Calculated properties

With r2SCAN+rVV10, we obtain for YNiIn2 (#63) a heat of formation of -0.5 eV/atom.
With r2SCAN+D4, we obtain for silicon monoselenide (#62) a heat of formation of 0.0 eV/atom.
Calculations on ScOsSi (P-62m) (no spin) with DFT-r2SCAN yield a heat of formation of -0.9 eV/atom.
With DFT-r2SCAN, we obtain for C15 HfNi2 a heat of formation of -0.5 eV/atom.
Calculations on Fe5Ga2Si (#123) with DFT-r2SCAN yield a heat of formation of 0.0 eV/atom.
Calculations on Sr2BeO3 (#15) with DFT-r2SCAN yield a heat of formation of -2.9 eV/atom.
With DFT-r2SCAN, we obtain for thallium bismuth sulfide (#166) a heat of formation of -0.5 eV/atom.
Calculations on CsInO2 (#194) with DFT-r2SCAN yield a heat of formation of -1.6 eV/atom.
Calculations on SnTa2Se4 (#44) with r2SCAN+rVV10 yield a heat of formation of -0.8 eV/atom.
With DFT-r2SCAN, we obtain for HoPtGe2 (#71) a heat of formation of -0.9 eV/atom.
With DFT-HSE06, we obtain for SrW2O6 (#62) a heat of formation of -2.3 eV/atom.
Calculations on silicon monosulfide (#36) with r2SCAN+rVV10 yield a heat of formation of -0.5 eV/atom.
With DFT-r2SCAN, we obtain for Nb2Ru3Cd (P-3m1) a heat of formation of -0.2 eV/atom.
When Al4C3 (R-3m) is measured, the formation enthalpy is -51.6 kcal/mol, or -0.32 eV/atom (298 K). Calculations on rhombohedral aluminum carbide (#166) with PBE0 yield a heat of formation of -0.2 eV/atom.
Calculations on SrAu2O4 (#88) with DFT-HSE06 yield a heat of formation of -1.0 eV/atom.
Calculations on Sc5GeS4 (#87) with DFT-r2SCAN yield a heat of formation of -1.9 eV/atom.
With DFT-r2SCAN, we obtain for KNaTe (#62) a heat of formation of -1.2 eV/atom.
Calculations on alpha-manganese orthogermanate with r2SCAN+U yield a heat of formation of -2.0 eV/atom.
Calculations on Cu2S3 (#43) with r2SCAN+rVV10 yield a heat of formation of -0.1 eV/atom.
With DFT-r2SCAN, we obtain for Li2HgSnTe4 (I-42m) a heat of formation of -0.6 eV/atom.
With revTPSS, we obtain for ordered Hf0.25Zr0.75N (#166) a heat of formation of -1.9 eV/atom.
With DFT-r2SCAN, we obtain for KNa2PS4 (P-421c) a heat of formation of -1.1 eV/atom.
With HSE06+D3, we obtain for Bi2Te2S (R-3m) a heat of formation of -0.3 eV/atom.
With DFT-r2SCAN, we obtain for Tl3Mn2F7 (I4/mmm) a heat of formation of -2.4 eV/atom.
Calculations on YScO2 (#166) with DFT-r2SCAN yield a heat of formation of -3.2 eV/atom.
With DFT-r2SCAN, we obtain for Mg3Zr5 (R-3m) (no spin) a heat of formation of 0.1 eV/atom.
With DFT-r2SCAN, we obtain for Mg2IrIn (#216) a heat of formation of -0.3 eV/atom.
Calculations on CaIr2Ga2 (P4/nmm) with DFT-r2SCAN yield a heat of formation of -0.7 eV/atom.
Calculations on ScTiAs (#129) with DFT-PBEsol yield a heat of formation of -1.1 eV/atom.
Calculations on Er2Mn2Si2C (#12) with DFT-r2SCAN yield a heat of formation of -0.7 eV/atom.
With DFT-r2SCAN, we obtain for Sc4Pt2In5 (#55) a heat of formation of -0.8 eV/atom.
With DFT-r2SCAN, we obtain for K3NdSb2O6 (P-3m1) a heat of formation of -2.1 eV/atom.